DFT results

Task: estimate the DFT (PBEsol) result for tetragonal TiPt2Pd [#99] (fixed TiCo2Pd cell) (remark: doubtful).
Answer: net spin moment 0.02 μB per atom

In the lab, unstrained GdNi5 (CaCu5 type, P6/mmm) shows a saturation moment per atom of 1.13 μB (saturation moment per rare earth ion, Ni non-magnetic).
Task: estimate the LDA+U result for hexagonal GdNi5 [#191] (+3% [11-20] uniaxial strain).
Answer: net spin moment 0.99 μB per atom

Task: estimate the rSCAN result for rhombohedral Ta3Mn3Al2 [#160].
Answer: net spin moment 0.80 μB per atom

Q: What does SCAN give for CrWN2 [P-6m2]?
A: The net spin moment is 0.43 μB per atom.

Q: What does DFT (PBEsol) give for tetragonal RuCu2Co2 [#139] (fixed RuRh2Co2 cell)?
A: The net spin moment is 0.66 μB per atom.

Q: What does DFT (PBEsol) give for CeIr2Ga2 [I4/mmm]?
A: The net spin moment is 0.12 μB per atom.

Task: estimate the DFT (PBEsol) result for tetragonal AgMn2InTe4 [#121].
Answer: net spin moment 0.00 μB per atom

Q: What does DFT (PBE) give for Na3CoO3 [I-43m] (-0.75% uniaxial strain along [001])?
A: The net spin moment is 0.57 μB per atom.

Experimentally, BiFeO3 (perovskite) has a saturation moment per atom of 0.01 μB (in a saturating field, 5 K, weak ferromagnetism of canted antiferromagnet, epitaxial film, SQUID magnetometry).
Task: estimate the DFT (PBE) result for rhombohedral BiFeO3.
Answer: net spin moment 0.00 μB per atom

In experiments on unstrained NdMn2Si2 (ThCr2Si2 type, I4/mmm), the saturation moment per atom is 1.03 μB (powder, 4.2 K, at 20 kOe, Faraday method).
Q: What does DFT (PBEsol) give for tetragonal NdMn2Si2 [#139] (+2% [001] uniaxial strain)?
A: The net spin moment is 1.32 μB per atom.

Q: What does PBE+U give for cubic Eu4Rh7Pb6 [#229]?
A: The net spin moment is 1.66 μB per atom.

Q: What does DFT (PBE) give for Ca8Mn3Rh2 [P4mm]?
A: The net spin moment is 0.00 μB per atom.

Q: What does DFT (PBEsol) give for cubic CaRuO3 [Pm-3m]?
A: The net spin moment is 0.30 μB per atom.

In experiments on unstrained Mn4N (Pm-3m), the saturation moment per atom is 0.2 μB.
Task: estimate the DFT (PBE) result for cubic Mn4N [#221] (+2.4% equibiaxial strain in (111), other strain components zero) (remark: doubtful).
Answer: net spin moment 0.27 μB per atom

Task: estimate the DFT (PBE) result for Mg5MnSe2Te4 [Cm] (on the lattice of Cd5MnSe2Te4).
Answer: net spin moment 0.42 μB per atom

Q: What does WC give for Co2AgCu [P-6m2]?
A: The net spin moment is 0.86 μB per atom.